First-principles data

LDA gives neutral As_{P} (site 1 of 2) in Ga6P2As3Sb (P3m1) (36-atom cell, from the pure elements) (remark: doubtful: it includes the strain energy of another functional's geometry) an E_f of 0.1 eV.
r²SCAN gives a (11-20) slab of HfSiC2 (P3m1) (8.4 Å film) a surface energy σ of 1.5 J m⁻².